{"formula": "1L In₂S₂Se (α-In₂Se₃ prototype, bottom→top S-In-Se-In-S)", "case": "in a form that is polar, but stacked as AbBaC, on its own relaxed lattice", "xc": "LDA", "remark": "not checked against measurements", "energy relative to the polar form [meV per 5-atom cell]": 5.81}
{"formula": "α-In₂Se₃-prototype monolayer AlGaSe₂Te (top to bottom Se-Ga-Te-Al-Se)", "case": "the polar form is the one with its fourfold metal below, in a form with sixfold metals and the middle anion off-centre, on its own relaxed lattice", "xc": "r2SCAN+rVV10", "remark": "not checked against measurements; rough, as the gap is nearly or fully closed; the gap closes away from the polar form, so it's sensitive to the k-mesh; the polar form is unstable", "energy relative to the polar form [meV per 5-atom cell]": -137.24}